DFT results

Calculations on Nb on Hf's site next to a vacancy of O in monoclinic HfO2 [P21/c] (on the O site with 4 Hf neighbours at a mean 2.20 Å, net spin 1 μB at charge 0 and 2 μB at charge -1) with HSE06 + one-dimensional multiphonon theory (remark: such values missed their lab check badly, and real capture can be far faster) yield an electron capture cross section by direct multiphonon emission at 300 K for the defect in charge state 0 of 2.1e-16 cm², an electron capture cross section by direct multiphonon emission at 150 K for the defect in charge state 0 of 2.6e-16 cm², an electron capture cross section by direct multiphonon emission at 450 K for the defect in charge state 0 of 1.9e-16 cm², an electron capture coefficient Cn at 300 K by direct multiphonon capture, initial charge state 0 of 2e-09 cm³/s and an Ea of the electron capture cross section around 300 K, defect initially in charge state 0 of -0.01 eV.